Simulation summary

α-quartz GeO2 (P3121), Sn on Ge's site by r²SCAN -> minimum Sn–O interatomic distance in charge state +1 1.90 Å, magnitude of the Sn displacement from its lattice site for defect charge +1 0.35 Å, minimum Sn–O interatomic distance in charge state 0 1.94 Å, magnitude of the Sn displacement from its lattice site for defect charge 0 0.07 Å
ferroelectric lithium niobate, Li-site Sn by HSE (remark: this charge state isn't settled) -> minimum Sn–O interatomic distance in charge state +3 2.02 Å, magnitude of the Sn displacement from its lattice site for defect charge +3 0.04 Å, minimum Sn–O interatomic distance in charge state +1 2.28 Å, magnitude of the Sn displacement from its lattice site for defect charge +1 0.30 Å
t-hafnium oxide, Hf-site Sn by HSE (remark: this charge state isn't settled) -> minimum Sn–O interatomic distance in charge state +2 1.99 Å, magnitude of the Sn displacement from its lattice site for defect charge +2 0.05 Å, minimum Sn–O interatomic distance in charge state 0 1.99 Å, magnitude of the Sn displacement from its lattice site for defect charge 0 0.03 Å, minimum Sn–O interatomic distance in charge state -2 2.36 Å, magnitude of the Sn displacement from its lattice site for defect charge -2 0.01 Å
tungsten trioxide (P21/c), W-site Sn by HSE (remark: this charge state isn't settled) -> minimum Sn–O interatomic distance in charge state +2 1.92 Å, magnitude of the Sn displacement from its lattice site for defect charge +2 0.67 Å, minimum Sn–O interatomic distance in charge state -2 1.97 Å, magnitude of the Sn displacement from its lattice site for defect charge -2 0.09 Å, minimum Sn–O interatomic distance in charge state -3 1.96 Å, magnitude of the Sn displacement from its lattice site for defect charge -3 0.12 Å
beta-Ga2O3 (C2/m), Sn on Ga's site, on the 4i site with 6 O neighbours at a mean 2.00 Å by HSE -> minimum Sn–O interatomic distance in charge state +1 2.00 Å, magnitude of the Sn displacement from its lattice site for defect charge +1 0.01 Å
rutile titanium dioxide (P42/mnm), Ti-site Sn by r²SCAN -> minimum Sn–O interatomic distance in charge state 0 2.02 Å, magnitude of the Sn displacement from its lattice site for defect charge 0 0.00 Å
PZT 50/50 (R3m), Pb-site Sn, at the 3a Wyckoff position with 9 O nearest neighbours, average distance 2.77 Å by HSE -> minimum Sn–O interatomic distance in charge state +2 2.03 Å, magnitude of the Sn displacement from its lattice site for defect charge +2 0.53 Å, minimum Sn–O interatomic distance in charge state 0 2.20 Å, magnitude of the Sn displacement from its lattice site for defect charge 0 0.23 Å
YAG (YAG) (Ia-3d), Y-site Sn by DD-RSH-CAM -> minimum Sn–O interatomic distance in charge state +1 2.12 Å, magnitude of the Sn displacement from its lattice site for defect charge +1 0.01 Å, minimum Sn–O interatomic distance in charge state -1 2.43 Å, magnitude of the Sn displacement from its lattice site for defect charge -1 0.01 Å
ferroelectric LiTaO3 (R3c), Sn on Li's site by DD-RSH-CAM (remark: this charge state isn't settled) -> minimum Sn–O interatomic distance in charge state +3 2.01 Å, magnitude of the Sn displacement from its lattice site for defect charge +3 0.10 Å, minimum Sn–O interatomic distance in charge state +1 2.27 Å, magnitude of the Sn displacement from its lattice site for defect charge +1 0.30 Å
zircon-type ZrSiO4, Zr-site Sn by HSE (remark: this charge state isn't settled) -> minimum Sn–O interatomic distance in charge state +2 2.01 Å, magnitude of the Sn displacement from its lattice site for defect charge +2 0.28 Å, minimum Sn–O interatomic distance in charge state 0 2.11 Å, magnitude of the Sn displacement from its lattice site for defect charge 0 0.00 Å, minimum Sn–O interatomic distance in charge state -2 2.31 Å, magnitude of the Sn displacement from its lattice site for defect charge -2 0.00 Å
B-tantalum pentoxide, Ta-site Sn by r²SCAN (remark: this charge state isn't settled) -> minimum Sn–O interatomic distance in charge state +1 1.94 Å, magnitude of the Sn displacement from its lattice site for defect charge +1 0.23 Å
t-zirconia, Zr-site Sn by HSE (remark: this charge state isn't settled) -> minimum Sn–O interatomic distance in charge state +2 2.00 Å, magnitude of the Sn displacement from its lattice site for defect charge +2 0.07 Å, minimum Sn–O interatomic distance in charge state 0 2.00 Å, magnitude of the Sn displacement from its lattice site for defect charge 0 0.01 Å, minimum Sn–O interatomic distance in charge state -2 2.35 Å, magnitude of the Sn displacement from its lattice site for defect charge -2 0.00 Å
tetragonal barium titanate, Ti-site Sn by HSE (remark: the perfect host is probably unstable at 0 K; this charge state isn't settled) -> minimum Sn–O interatomic distance in charge state +1 2.03 Å, magnitude of the Sn displacement from its lattice site for defect charge +1 0.11 Å, minimum Sn–O interatomic distance in charge state 0 2.04 Å, magnitude of the Sn displacement from its lattice site for defect charge 0 0.11 Å
wurtzite ZnO (P63mc), Sn on Zn's site by DD-RSH-CAM -> minimum Sn–O interatomic distance in charge state +2 1.94 Å, magnitude of the Sn displacement from its lattice site for defect charge +2 0.03 Å, minimum Sn–O interatomic distance in charge state +1 1.99 Å, magnitude of the Sn displacement from its lattice site for defect charge +1 0.00 Å, minimum Sn–O interatomic distance in charge state 0 2.05 Å, magnitude of the Sn displacement from its lattice site for defect charge 0 0.03 Å